Computed values

| compound | theory | spin magnetic moment of V [μ_B] |
|---|---|---|
| MoPt2-type Pt₂V | vdW-DF2 | 0.00 |